PBEsol gives Cu substituting for Ni in hcp Ni (P63/mmc) (4.17% Cu) a unit cell dimension a of 2.449 Å, a cell parameter along the c axis of 4.022 Å, an average distance from the dopant site to its 12 nearest neighbors of 2.464 Å and a volume change per atom of 0.386 %.